CrRh2Ge in I4/mmm by LDA → max. atomic spin moment m_s 2.129 Bohr magnetons